Computed values

Q: What does PBEsol on r2SCAN+rVV10 geometries give for a shorted capacitor of polar (Pca21) HfO2 (001) between Ti-ended TiN(111) electrodes (8 cation planes thick, rock-salt TiN strained to fit the film, abrupt single-domain model, polarization counted from cubic fluorite, with 1/2 F added for each outermost cation at its top interface) (remark: not checked against measurements; such voltages were far off in lab checks, mostly with the wrong sign)?
A: The internal bias voltage at zero displacement field (top minus bottom electron barrier height) is -0.10 V.

Q: What does RPBE on r2SCAN+rVV10 geometries give for a shorted capacitor of polar (Pca21) Hf0.5Zr0.5O2 (001) between O-ended RuO2(100) electrodes (8 cation planes thick, ordered alloy, rutile RuO2 strained to fit the film, abrupt single-domain model, polarization counted from cubic fluorite, with 1/2 O removed and 1/2 N added for each outermost cation at its top interface) (remark: not checked against measurements; an electrode reconstructed; sensitive to spin; such voltages were far off in lab checks, mostly with the wrong sign)?
A: The internal bias voltage at zero displacement field (top minus bottom electron barrier height) is -0.69 V.

Q: What does LDA on r2SCAN+rVV10 geometries give for a short-circuited metal-insulator-metal stack (metal: Pt(111), insulator: wurtzite AlN(0001)) (8 cation planes thick, fcc Pt strained to fit the film, abrupt single-domain model, with 1 N added for each outermost cation at its top interface) (remark: not checked against measurements; an electrode reconstructed; such voltages were far off in lab checks, mostly with the wrong sign)?
A: The internal bias voltage at zero displacement field (top minus bottom electron barrier height) is -0.30 V.

Task: estimate the RPBE on r2SCAN+rVV10 geometries result for a short-circuited metal-insulator-metal stack (metal: Pt(111), insulator: wurtzite Al$_{0.67}$Sc$_{0.33}$N(0001)) (8 cation planes thick, ordered alloy with zigzag chains of the rarer cation, fcc Pt strained to fit the film, abrupt single-domain model, with Nb in place of the metal of the electrode's first plane at its top interface) (remark: not checked against measurements; an electrode reconstructed; such voltages were far off in lab checks, mostly with the wrong sign).
Answer: internal bias voltage at zero displacement field (top minus bottom electron barrier height) -0.70 V